Computed values

DFT-r2SCAN run on tetragonal La2InGe2 (space group P4/mbm), (310)-oriented surface finished: workfunction = 3.26 eV
r²SCAN+rVV10 run on monoclinic Pt3Ag2Au4 (space group C2/m), (13-1)-oriented surface finished: workfunction = 5.25 eV
r²SCAN+rVV10 run on tetragonal Th3UC4 (space group P4/mmm), (110)-oriented surface finished: workfunction = 2.43 eV
DFT-r2SCAN run on tetragonal ScVN (space group P4/nmm), (001)-oriented surface finished: workfunction = 2.04 eV